{"formula": "SnGe2", "sg": "No. 164", "case": "Va_Sn× defect, 24-atom cell, Ge-rich growth conditions", "xc": "SCAN", "remark": "doubtful: it includes the strain energy of another functional's geometry", "formation energy [eV]": 2.75}